crystal  symmetry  system  functional  lowest optical phonon at the zone centre (negative if imaginary) [cm⁻¹]
CaMgCu2Sb2  P-3m1  -  MACE-MPA-0 (machine-learned potential)  52.30
Co5AgCu  I4mm  -  EAM (force field)  73.23
Mn2RhAuSb2  P-4m2  -  MACE-MPA-0 (machine-learned potential)  68.37
GaAl2P3  P3m1  -0.8% uniaxial strain parallel to [0001]  DFT (PBEsol)  82.23